Simulation summary

At the r²SCAN+U level, Mo2Si4O7(PO4)4 (P-1) shows a volumetric mass density of 2.89 g/cm^3 and a formation energy with respect to competing phases of 7 meV per atom.
At the DFT-r2SCAN level, OsY (Pm3̄m) shows a volumetric mass density of 11.77 g/cm^3, an E_coh per atom of 6.12 eV/atom and a density of states at the Fermi level of 1.059 per eV per atom.
At the DFT-r2SCAN level, cesium arsenide (Pmmn) shows a volumetric mass density of 4.52 g/cm^3 and an E_coh per atom of 1.63 eV/atom.
At the r²SCAN+rVV10 level, NbI₂Cl (C2/m) shows a volumetric mass density of 5.12 g/cm^3, a formation energy with respect to competing phases of 52 meV per atom and an E_coh per atom of 3.67 eV/atom.